DFT results

compound	symmetry	case	functional	remark	result
InGaN2	I-42d	Cd substituting for Ga, 1 in 8	PBEsol+D3(BJ)	doubtful	total magnetization of the cell 0.402 μB; maximum site-projected spin moment 0.033 μB
CdZnIn4O8	F-43m	N_O center (next to 1 Cd and 3 In), doped with 6.25% nitrogen	revPBE+D3(BJ)	-	total magnetization of the cell 1 μB; maximum site-projected spin moment 0.493 μB
LuInAsCl	-	neutral Cl vacancy in a sheet, 36-atom cell	r2SCAN	-	total magnetization of the cell 1 μB; maximum site-projected spin moment 0.043 μB
CdZnS2	P3m1	Mn_Zn center (site 1 of 2), 1/8 substitution	PBE	-	total magnetization of the cell 5 μB; maximum site-projected spin moment 4.639 μB
MnO	R-3m	Li_i^{0} center, calculated in a cell of 28 atoms	PBE	doubtful	total magnetization of the cell 0.926 μB
SnSi3O8	P2/m	N_O center (site 4 of 4), doped with 12.5% nitrogen	PBEsol	-	total magnetization of the cell 1 μB; maximum site-projected spin moment 0.303 μB
In3Al2P2As3	Cm	neutral Al vacancy (site 2 of 2), 30-atom cell	r2SCAN	doubtful: the moment doesn't fit the electron count, so bands are partly filled on this k-mesh	total magnetization of the cell 1.67 μB; maximum site-projected spin moment 0.260 μB
HgZnSeTe	R3m	Cu substituting for Zn, 1 in 7	PBE	doubtful	total magnetization of the cell 0.230 μB; maximum site-projected spin moment 0.045 μB
La2O3	C2/m	N_O center (12-fold site), -4.5% (11-20) epitaxial strain, dopant fraction 1/15	r2SCAN	-	total magnetization of the cell 1 μB; maximum site-projected spin moment 0.748 μB
MgCdTe2	R3m	Ga substituting for Cd, 1 in 7	WC	doubtful	total magnetization of the cell 0.230 μB; maximum site-projected spin moment 0.049 μB
Mg3SSe2	Imm2	Cu substituting for Mg (next to 1 S and 3 Se), 1 in 15	PBEsol	doubtful	total magnetization of the cell 0.999 μB
HfZrSi2O8	I-4m2	Sb_Si center (site 2 of 2), 1/6 substitution	AM05	-	total magnetization of the cell 1 μB; maximum site-projected spin moment 0.336 μB
MoO3-II	-	F_O center (site 2 of 3), doped with 4.17% fluorine	rVV10	doubtful: the moment doesn't fit the electron count, so bands are partly filled on this k-mesh	total magnetization of the cell 0.556 μB; maximum site-projected spin moment 0.058 μB
stishovite (SiO2)	P42/mnm	neutral Si vacancy, 24-atom cell	LDA	doubtful: the moment doesn't fit the electron count, so bands are partly filled on this k-mesh	total magnetization of the cell 2.971 μB; maximum site-projected spin moment 0.475 μB
In2GaAl3N6	P3m1	C_N center (site 4 of 6), 1/18 substitution	r2SCAN	-	total magnetization of the cell 1 μB; maximum site-projected spin moment 0.399 μB
BaSrCr2O6	Fm-3m	W substituting for Cr, 1 in 8	PBEsol	-	total magnetization of the cell 1.671 μB; maximum site-projected spin moment 1.909 μB
Li2CoCl4	Cmmm	Fe_Co center, 1/4 substitution	r2SCAN	-	total magnetization of the cell 13 μB; maximum site-projected spin moment 3.687 μB
Mg2SiO4	Fd-3m	In_Si center, 1/4 substitution	PBEsol	-	total magnetization of the cell 0.999 μB; maximum site-projected spin moment 0.157 μB
cubic spinel CdCr2O4	-	In_Cd center, 1/4 substitution	PBEsol	doubtful: the moment doesn't fit the electron count, so bands are partly filled on this k-mesh	total magnetization of the cell 24.12 μB; maximum site-projected spin moment 2.862 μB
SrCa2MgPb2	Pmn21	Ga_Pb center (7-fold site), doped with 25% gallium	PBE	doubtful	total magnetization of the cell 0.338 μB; maximum site-projected spin moment 0.048 μB
In2Ga2Se3Te	P3m1	Ge_Ga center (site 1 of 2), doped with 12.5% germanium	LDA	doubtful	total magnetization of the cell 0.001 μB; maximum site-projected spin moment 0.000 μB
BN	-	Sn_B center in a sheet, at an equibiaxial in-plane strain of +1.6%, 1 of every 16 replaced	PBEsol	-	total magnetization of the cell 1 μB; maximum site-projected spin moment 0.278 μB
TiSiC2	R3m	V_Ti^{0} center, calculated in a cell of 28 atoms	r2SCAN	doubtful	total magnetization of the cell 2 μB
Sn3GeSe8	P-3m1	V substituting for Sn (site 1 of 2), 1 in 9	optB88-vdW+U	doubtful: the moment doesn't fit the electron count, so bands are partly filled on this k-mesh	total magnetization of the cell 1.788 μB; maximum site-projected spin moment 1.887 μB